DFT results

[r²SCAN] LaAlSi (I41md): net magnetic moment μ = 0.0 μB/atom
[r²SCAN] Mg4Ag11Be (Cmcm): average volume per atom = 17 Å³ per atom